DFT results

interstitial B hopping along the (101) twin boundary in MnP-type NiSi was studied in DFT-r2SCAN (remark: not checked against measurements), where its segregation energy relative to the same defect in bulk NiSi (negative = favourable) equals -2.14 eV.